{"compound": "C15H24CrN3", "space_group": "R3", "method": "r2SCAN+rVV10", "net magnetization [μ_B/atom]": 0.07}
{"compound": "HgAsP", "space_group": "P3m1", "method": "HSE06", "theoretical E_g [eV]": 0.71}